First-principles data

MACE-MPA-0 (machine-learned potential) run on Nb2CSe2 in P-3m1 (remark: doubtful: it includes the strain energy of another functional's geometry) finished: enthalpy of formation = -0.77 eV/atom